Calculated properties

* tetragonal niobium monoarsenide (NbAs) (space group I41md), free-standing (001) slab, 0.59 nm thick,, 4-atomic-layer asymmetric slab, ordered F adsorption on the Nb-terminated top side at 8.3 × 10¹⁴ atoms/cm², 300 K, conduction along the low-conductance in-plane <100> axis: PBEsol on rescaled r2SCAN geometries (remark: not checked against measurements; functionals differ widely on its moments) ballistic conductance per width G/W at -0.2 eV relative to the Fermi level 2.58 G₀/nm, ballistic conductance per width G/W at -0.1 eV relative to the Fermi level 2.06 G₀/nm, ballistic conductance per width G/W at +0.1 eV relative to the Fermi level 2.53 G₀/nm, ballistic conductance per width G/W at +0.2 eV relative to the Fermi level 2.39 G₀/nm
* Si-N bond-breaking reaction in wet etching of silicon nitride by aqueous F⁻ (cluster model Si(NH2)2F-NHSiH3), 4 extra explicit H2O, [etchant] = 1 M, associative pathway: LC-ωPBE-D3(BJ)/SMD//B3LYP-D4 (remark: this method missed its lab check; in ωB97M-V/SMD it lies below a neighboring minimum, so is no barrier from that side) free energy of the H-transfer transition state TS4 relative to the isolated reactants at 25 °C 38.5 kJ mol⁻¹
* low-density non-crystalline InGaZnO4 (mass density 5.24 g/cm³), Ga atom (bonded to 4 O; 3.09 Å from the defect) at an O vacancy (charge +2; the missing O was bonded to 1 In and 2 Zn; nearest metals Zn at 2.2 Å, In at 2.4 Å, Zn at 3.0 Å, Ga at 3.1 Å and Ga at 3.2 Å): DFT (r2SCAN) (remark: not checked against measurements; a learned potential made the glass; without the cell's charged background, about 0.2 eV higher per unit of positive charge; with the core hole its sign may differ) Ga 1s binding energy shift without final-state effects, relative to the Ga average in the defect-free film 0.60 eV, initial-state gallium 1s core-electron binding energy minus that of the same atom without the defect 0.50 eV
* amorphous Si3N4 with 4.3 NH2 and 4.3 NH per nm², reaction phenol → OPh* + H* (by O-H scission, opening one of the surface's Si-N bonds), 1.16 nm² cell: r2SCAN+rVV10 (remark: this method missed its lab check on barriers; its edge-sharing tetrahedra may be unusually reactive; one patch of a glass that a learned potential made; the slab has a lower form) ΔE‡ (from the adsorbed state) 1.20 eV, transition-state energy referenced to the reactants at infinite separation 0.10 eV
* dried a-SiO2 with strained, exposed Si sites and 1.4 free OH/nm², methylsilane adsorbed, simulation cell cross-section 1.45 nm²: r2SCAN+rVV10 (remark: not checked against measurements; one patch of a glass that a learned potential made; the slab has a lower form) adsorption energy of the intact molecule, negative when bound -0.41 eV
* a free-standing (100) film of 4 cation layers cut from polar orthorhombic (Pca21) HfO2, polar axis c, with 2 H2O taken up on each face per 25 Å² cell: HSE06 on r2SCAN+rVV10 geometries (remark: not checked against measurements; sensitive to the arrangement of H; the k-mesh can miss a band edge) electron affinity measured from the bulk EC to the mean of the two surface vacuum levels 0.46 eV
* gas-phase EI fragmentation pathway NiI(NH2) + e⁻ → [NiI]⁺ + NH2 + 2e⁻: CCSD(T)//ωB97X-D3(BJ) (remark: not checked against measurements; a ground state's spin is unsure) thermochemical threshold at 0 K 11.60 eV
* clean copper (111) surface, reaction CoCp2 → Co(C5H5)* + C5H5* (CoCp2 = bis(cyclopentadienyl)cobalt) at a full inhibitor layer of acetylacetone (enol) (bound by Hacac → C5H7O2* + ½ H2; 2.7 per nm²), simulation cell cross-section 1.48 nm²: rev-vdW-DF2//r2SCAN+rVV10 (remark: not checked against measurements; a spectator ligand has slipped on or left its metal; from a constrained structure, not a true saddle; the inhibitors move aside, over an unknown barrier) transition-state energy referenced to the reactants at infinite separation 1.33 eV, ΔE‡ (from the adsorbed state) 1.99 eV, transition-state energy difference between the inhibited and uninhibited surfaces (inhibited − uninhibited, each at its best site) 0.58 eV
* H-passivated Si(001)-(2×1) with rebonded SB step edges, reaction SnH4(g) + H* → SnH3* + H2(g) (exchange with a surface group; the two bonds swap partners) at a surface Si atom that is rebonded to a step, periodic surface cell, 4.73 nm²: transition-state theory on HSE06-D3(BJ)//r2SCAN+rVV10 with a CCSD(T) cluster correction (remark: not checked against measurements; a lower path may exist) log10(k/s⁻¹) from the adsorbed state at 800 °C 0.6
* NiAl(110) + 17.3 Br/nm² (adsorbed on the bare surface), 0.92 nm^2 surface supercell: r2SCAN+rVV10 (remark: a rebuilt layer, which a real surface needn't reach) initial mean Bader charge of surface Ni later bonded to 1 added Br -1.81 e, mean net atomic charge (Bader) after modification, surface Ni with 1 added Br neighbours -0.82 e, starting mean length of the surviving Ni–Al back bonds at surface Ni to which 1 added Br will be bonded 2.431 Å, mean interatomic distance along intact Ni–Al back bonds in the modified surface, for surface Ni binding 1 added Br 2.459 Å
* a-Al2O3 with an OH site density of 7.2 sites/nm², reaction Mo(CO)6 → Mo(CO)5* + CO at a full inhibitor layer of isopropanol (bound by iPrOH + OH* → C3H7O* + H2O; 3.6 per nm²), 1.11 nm² supercell, gas pressure 10 Pa: transition-state theory on optB88-vdW//r2SCAN+rVV10 (remark: not checked against measurements; a surface atom is drawn up, over an unknown barrier; from a constrained structure, not a true saddle; one patch of a glass that a learned potential made; the final products' energy is unknown; the slab has a lower form; with estimated vibrations) log10 of net reaction events per site per second at 150 °C, disregarding competing reactions -45.8, log10 of net reaction events per site per second at 250 °C, disregarding competing reactions -37.1, log10 of net reaction events per site per second at 350 °C, disregarding competing reactions -31.2
* NH3-mediated Si–Ge bond scission in the SiGe model cluster Si(GeH3)(OH)2-GeH3 in water, 3 extra explicit H2O, [etchant] = 1 M, associative pathway: r2SCAN-D4/SMD//B3LYP-D4 (remark: this method missed its lab check; ωB97M-V's barriers for Ge and SiGe are far above those from measured etch rates) Gibbs free energy of activation ΔG‡ at 25 °C for the greatest climb from the reactants or any previously reached minimum 68.3 kJ mol⁻¹, lg(k/s⁻¹) per bond from Eyring theory at 25 °C and c(etchant) = 1 mol/L 0.8
* Si–Si bond rupture in aqueous medium with HF2⁻ as the etching species (silicon represented by the cluster SiH2(OH)–SiH2OH), 3 extra explicit H2O, [etchant] = 1 M, associative pathway: r2SCAN-D4/SMD//B3LYP-D4 (remark: this method missed its lab check; in ωB97M-V/SMD it lies below a neighboring minimum, so is no barrier from that side) Gibbs free energy change at 25 °C from the separated reactants to the third transition state (2 H transfers) 40.6 kJ mol⁻¹
* amorphous In-Ga-Zn oxide (In:Ga:Zn = 10:1:1), O atom (bonded to 3 In and 1 Ga at 1.95 to 2.42 Å), defect-free, quenched sample 2: HSE06 on r2SCAN geometries (remark: such values missed their lab check; a learned potential made the glass) ¹⁷O quadrupole coupling C_Q (eQV_zz/h) -2.02 MHz
* Si4O5N2 glass, one H2O molecule, deepest energy well in a single cell, centered 2.66 Å from the closest atom of the undisturbed matrix, with a closest contact of 2.11 Å between H and O: rev-vdW-DF2 on r2SCAN+rVV10 geometries (remark: not checked against measurements; a learned potential made the glass; for the intact gas, which may also react with the glass) solution energy E_sol (gas-phase reference, negative = bound) -0.56 eV
* gaseous ScCp2Cl: PBE0-D3(BJ) minimum Sc-C distance from the central atom to a ligand 2.453 Å, longest Sc–C coordination distance at the Sc center 2.468 Å, distance from the central Sc to the ligand Cl atom 2.364 Å, IAO partial charge of the central Sc atom 1.29 e, net Bader charge on the Sc center 1.85 e
* CCCC* → 2 C2* on Ru(0001): optB88-vdW//rev-vdW-DF2 (remark: not checked against measurements) reaction energy for separately adsorbed reactants and products -0.18 eV
* orthorhombic antipolar ZrO2 (space group No. 61, Pbca) containing scandium on 6.25% of its cation sites and charge-balancing oxygen vacancies on 1.56% of its O sites, Zr30Sc2O63 SQS supercell, one configuration, matched to the polar phase's (001) plane at -2% biaxial strain, own lowest-energy orientation: r2SCAN+rVV10 effective coordination number of Sc 6.3, average length of bonds to Sc 2.143 Å, effective coordination number of Zr 6.7, average length of bonds to Zr 2.145 Å, effective coordination number of O 3.4, average length of bonds to O 2.143 Å
* cubic carborundum (SiC) (space group F-43m), struck C lattice atom, primary knock-on atom with 4 bonds to Si, given 18.8 eV of kinetic energy roughly 3° from [100], 52° from head-on with a bonded neighbor, aimed 0.2 Å wide of the C atom 4.3 Å ahead, one 184-atom simulation at 0 K: r2SCAN molecular dynamics final number of carbon vacancies (V_C) 1, final number of silicon vacancies (V_Si) 0.00, residual misplaced atom count (interstitial, shifted or anti-site) 2, number of atoms that replaced another atom of the same element 0.00, final PKA distance d_final from its starting site 3.5 Å
* stepped Mo(321) with one Mo atom at a depth of 4.0 Å replaced by F, F moves off-site on relaxation: rev-vdW-DF2 F height above the topmost atoms of the clean surface -4.52 Å, off-site displacement of F 1.04 Å, shortest d(F–Mo) 2.21 Å, AIM atomic charge q_F -0.78 e, maximum atomic displacement d_max in the host 0.09 Å
* electron-attachment-induced fragmentation of gaseous In(NH2) into NH2⁻ and a neutral indium atom: PBE0-D3(BJ)//ωB97X-D3(BJ) (remark: not checked against measurements) thermochemical threshold at 0 K 2.41 eV
* a shorted capacitor of wurtzite Al0.75Sc0.25N (0001) between Ta-ended TaN(111) electrodes, 8 cation planes thick, ordered alloy with zigzag chains of the rarer cation, rock-salt TaN strained to fit the film, abrupt single-domain model: TASK on r2SCAN+rVV10 geometries (remark: the same calculation in r2SCAN+rVV10 missed its lab check; an electrode reconstructed; includes any change in the interface's bonding) electron barrier with polarization pointing away from the electrode minus that with it pointing toward the electrode -0.30 eV
* AlN(10-10), with one NH2 on each top Al and one H on each top N, band of the wag of NH2 bonded to Al and Hf (mixed with the twist of NH2 bonded to Al and Hf; one mode per cell) at the reacting site after the step N-H* + HfCl4 → N-HfCl3* + HCl, 0.9 nm² cell: DFT (PBEsol) (remark: not checked against measurements; the product may have lower forms; rough, from few k-points) in-plane infrared intensity Ix + Iy per cell 150 km/mol
* H-terminated Si(100)-(2×1) (one H per dimer atom) vs. a-SiO2 (4.1 OH/nm²), initial uptake of HfCl4 after the inhibitor acetic acid (100 Pa; a layer with a one-molecule gap in each cell wherever it stays), p_precursor = 10 Pa: transition-state theory on HSE06-D3(BJ)//r2SCAN+rVV10 (no better than guessing on published processes) (remark: r2SCAN+rVV10 missed its lab check on sticking probabilities; first steps on ideal surfaces, not a film's selectivity; one patch of a glass that a learned potential made; the limits are for a further step that takes 1 s or no time; the slab has a lower form; this approach missed its lab check on selectivity; uptake on SiO2 may be too low) lower limit on log10 of the uptake rate on H-terminated Si normalized to that on SiO2 at 150 °C -16.4, lower limit on log10 of the uptake rate on H-terminated Si normalized to that on SiO2 at 250 °C -13.8, log₁₀ of the H-terminated Si to SiO2 uptake-rate ratio at 150 °C (upper limit) -10.7, log₁₀ of the H-terminated Si to SiO2 uptake-rate ratio at 250 °C (upper limit) -9.1
* Σ5 (310)[001] symmetric tilt grain boundary in bcc V: r2SCAN + Landauer transport (remark: this method missed its lab check; may be that of a magnetically ordered state, which other functionals don't give; may not be converged; its magnetic state is unsure) AR_↑ 1.41 fΩ m², spin-down RA product 1.44 fΩ m²
* dissociative attachment of a free electron to HfHCl2 (gas phase, products HfCl2⁻ and H): CCSD(T)//ωB97X-D3(BJ) (remark: not checked against measurements) thermochemical threshold at 0 K 1.62 eV
* Co(CO)2(NO) + CH3OH → CoH(CH3O)(CO)2(NO) (gas phase, oxidative addition): transition-state theory with Eckart tunneling on PBE0-D3(BJ)//ωB97X-D3(BJ) (remark: the same calculation in ωB97M-V missed its lab check on rates; spin-contaminated; may be far slower at low pressure) log₁₀ of the rate coefficient in cm³ molecule⁻¹ s⁻¹ at 100 °C in the high-pressure limit -33.8, log₁₀ of the rate coefficient in cm³ molecule⁻¹ s⁻¹ at 200 °C in the high-pressure limit -29.8, log₁₀ of the rate coefficient in cm³ molecule⁻¹ s⁻¹ at 300 °C in the high-pressure limit -27.1, log₁₀ of the rate coefficient in cm³ molecule⁻¹ s⁻¹ at 400 °C in the high-pressure limit -25.1
* (41-52) twin boundary of WC (WC structure): DFT (PBEsol) (remark: not checked against measurements) grain boundary energy 3.917 J/m2
* reaction Ti(N(CH3)2)N* → TiN* + N(CH3)2* on N/Ti-terminated TiN(100): harmonic transition-state theory on optB88-vdW//rev-vdW-DF2 (remark: the same calculation in rev-vdW-DF2 missed its lab check on barriers) log10 of the forward rate constant in s⁻¹ at 200 °C -6.4, log10 of the forward rate constant in s⁻¹ at 300 °C -3.0, log10 of the forward rate constant in s⁻¹ at 400 °C -0.6, lg(k_rev/s⁻¹) at 300 °C, site-normalised, unit coverages 6.7
* decomposition of surface-bound Ru(C2H5)Cl3 to surface-bound RuCl3 and C2H5 on aluminum-terminated RuAl(100): RPBE//rev-vdW-DF2 (remark: this method puts whole depositions too far uphill; a bond is so stretched that an adsorbate may be little more than its pieces) reaction energy for separately adsorbed reactants and products 0.06 eV
* elementary step CH2N* → CH2* + N* on the Ni-terminated (100) surface of δ-Ni2Si (axes b < a < c): RPBE//rev-vdW-DF2 (remark: not checked against measurements) reaction energy for separately adsorbed reactants and products 0.74 eV
* C DB backed by three Si atoms near the 4H-SiC(0001)/Al2O3 interface, 0.9 Å into the 4H-SiC from interface 2, the C face, (000-1), of 4H-SiC against Al2O3, total charge +1, reaction: among the atoms of C-H + H in a bond of the channel, a step that breaks C-Si, C-H and Al-H and forms C-H and C-Al: r2SCAN + harmonic transition-state theory (remark: one path at one site in one model; a more direct path may be much lower; the products have a lower arrangement; only H's modes are counted; no tunnelling; the same calculation in HSE06 missed its lab check) KIE (kH/kD) of the reverse reaction at 125 °C 3.2, KIE (kH/kD) of the reverse reaction at 400 °C 2.1